We ran r2SCAN molecular dynamics on the recoil ejection of H from the surface of p(2×2)-reconstructed Ge(100) slab (initially adsorbate-free, tilted dimers) with HCl added at an areal density of 1.6 nm⁻² (H recoil perpendicular to and away from the surface, site 0.51 Å below the outermost atom, 1 H–Ge surface bond, cell area 1.28 nm², 0 K) (remark: not checked against measurements) and found that its outward kinetic energy left to the H once it has escaped (estimated after a recoil of 3.286 eV) is 0.08 eV and its outward kinetic energy left to the H once it has escaped (estimated after a recoil of 4.704 eV) is 1.53 eV.